- interstitial H atom beneath the Ir(111) surface, H adlayer at 15.5 at./nm² (9 at./cell), most weakly held atom buried at its energetically preferred site no more than 2.15 Å down, rest of the layer still on the surface: rev-vdW-DF2 (remark: this method missed its lab check on pure metals) energy relative to H on the surface 1.09 eV
- subsurface interstitial H under the stepped Mo(321) surface, the most weakly bound atom of an adsorbed layer of 10.8 H atoms/nm² (6 per cell), with the others left on the surface, most stable site 2.15 to 4.3 Å deep: r2SCAN+rVV10 on rescaled rev-vdW-DF2 geometries (remark: the same calculation in rev-vdW-DF2 missed its lab check on pure metals) energy relative to H on the surface 1.30 eV
- subsurface interstitial H under the Co/Si-terminated CoSi(100) surface, 1.3 H atoms/nm², most stable site up to 2.15 Å deep: r2SCAN+rVV10 on rescaled rev-vdW-DF2 geometries (remark: the same calculation in rev-vdW-DF2 missed its lab check on pure metals; the slab may have a lower magnetic state) energy relative to H on the surface 0.95 eV